Computed values

According to HSE06 + SOC, orthorhombic BaSrMgAsP (space group Cmc2_1) has a undoped carriers of each sign (900 K) of 5.6e+15 per cm³.